HSE06 run on ScBiS3 [R3c], uniaxially strained by +0.8% along [1-100] finished: lowest q = 0 optical phonon frequency ν_opt (minus sign if imaginary) = 44.21 cm^-1
HSE06 run on ditantalum silicide (Ta2Si) [P-3m1], (10-10) biaxial strain, ε = -2% finished: lowest q = 0 optical phonon frequency ν_opt (minus sign if imaginary) = 121.9 cm^-1